Simulation summary

Task: estimate the PBEsol on HSE06 bands+SOC result for NaLiZnO2 in P3m1.
Answer: 300 K electron mobility averaged over x, y and z 130.2 cm²/Vs, electron mobility perpendicular to the c axis at 300 K 139.0 cm²/Vs and c-axis electron mobility μn (300 K) 112.5 cm²/Vs

Task: estimate the ωB97X result for trigonal AgRb2GaF6 (silver rubidium gallium fluoride) in P-3m1, trigonal.
Answer: theoretical minimum direct energy gap 9.946 eV

Q: What does MACE-MPA-0 (machine-learned potential) give for rhombohedral Y2OH4 in R-3m, rhombohedral?
A: The VRH shear modulus G is 65.72 GPa, the E_Hill is 164.0 GPa, the stiffness matrix element C11 is 223.6 GPa, the stiffness matrix element C12 is 87.02 GPa, the stiffness matrix element C13 is 39.78 GPa and the stiffness matrix element C33 is 203.9 GPa.

Q: What does PBEsol give for tetragonal LiAgAl2Se4 (lithium silver aluminum selenide) in I-4, tetragonal?
A: The VRH shear modulus G is 17.87 GPa, the E_Hill is 47.78 GPa, the stiffness matrix element C11 is 65.73 GPa, the stiffness matrix element C12 is 38.84 GPa and the stiffness matrix element C13 is 42.22 GPa.

Task: estimate the PBEsol+DMFT result for cubic Sc-Ni-Pd-In compound ScNiPdIn in F-43m, cubic.
Answer: largest screened d-shell local moment in the paramagnetic phase 0.105 μ_B, instantaneous d-shell moment (maximum over sites) 0.991 μ_B and QP mass enhancement 1.206

Task: estimate the PBEsol result for Li2MgCdSb2 in P-4m2.
Answer: E_f -0.47 eV per atom

Task: estimate the LDA result for cubic ZnSnF6 (zinc hexafluorostannate) in Fm-3m, cubic.
Answer: VRH shear modulus G 36.78 GPa, E_Hill 99.03 GPa, stiffness matrix element C11 242.9 GPa, stiffness matrix element C12 39.59 GPa and stiffness matrix element C44 15.57 GPa

Q: What does PBEsol give for rhombohedral ZnCd5S3Se3 in R3, rhombohedral?
A: The mean atomic volume is 25.3 Å^3/atom.

Q: What does PBEsol give for tetragonal Mg4CdS4Se in I-4m2, tetragonal?
A: The electron effective mass is 0.23 m_0.

Task: estimate the PBEsol result for monoclinic LuYO3 (lutetium yttrium oxide) in P21/m, monoclinic.
Answer: static dielectric constant ε0 12.5

Q: What does SevenNet-0 (machine-learned potential) give for tetragonal Co-Ni-Cu compound CoNiCu in P4mm, tetragonal?
A: The mean atomic volume is 11.3 Å^3/atom.

Task: estimate the r2SCAN result for rhombohedral Zr2CO in R-3m, rhombohedral (4 GPa).
Answer: electronic DOS in a window of about ±0.2 eV centered on the Fermi energy 0.277 states/eV per atom, ⟨vF⟩ 6.794 10⁵ m/s, isotropically averaged Drude plasma energy 5.975 eV, bare in-plane plasma frequency ωp,ab 6.843 eV, intraband plasma frequency ωp (E ∥ c) 3.664 eV and product of resistivity and electron mean free path, averaged over directions 11.98 10⁻¹⁶ Ω m²

Task: estimate the rMS-RPBEl result for Ga5Sb3Te3 in Pmm2.
Answer: mean atomic volume 31.6 Å^3/atom

Task: estimate the TASK result for tetragonal K2AuH5 (potassium gold hydride) in I4mm, tetragonal (remark: doubtful).
Answer: orientationally averaged effective hole mass (harmonic average) 2.595 m_0

Task: estimate the PET-OMAD-S (machine-learned potential) result for orthorhombic W-Mo-Pt compound WMoPt2 in Pmm2, orthorhombic.
Answer: lowest zone-centre optic mode frequency (negative when imaginary) 88.37 cm^-1

Task: estimate the r2SCAN result for monoclinic BeMgPN3 in Cm, monoclinic.
Answer: E_f -1.09 eV per atom